Task: estimate the HSE06 result for Cu2CrO5 (space group C2/c).
Answer: magnetization M 0.00 Bohr magnetons per atom

Task: estimate the r²SCAN result for LiSbO3 (space group Pnna).
Answer: magnetization M 0.00 Bohr magnetons per atom

Q: What does r2SCAN+rVV10 give for Sn2SiTe6 (space group P-31m)?
A: The magnetization M is 0.00 Bohr magnetons per atom.

Task: estimate the r²SCAN result for TiSn2 (space group P4/mmm).
Answer: magnetization M 0.00 Bohr magnetons per atom